Computed values

Calculations on BaCu$_2$HfS$_4$ (I222) (-2.4% uniaxial strain along [100]) with DD-RSH-CAM yield a calculated smallest direct gap of 3.261 eV.
With BLYP, we obtain for Ga$_2$AlPSb$_2$ (I-4m2) (on the lattice of Ga2AlPAs2) a calculated smallest direct gap of 0.522 eV.
Calculations on MgZn$_5$O$_6$ (P3m1) with r2SCAN yield a calculated smallest direct gap of 1.495 eV.
Calculations on CsTiO$_6$Cl (P312) (+1.2% biaxial strain in the (0001) plane) with B1WC yield a calculated smallest direct gap of 2.822 eV.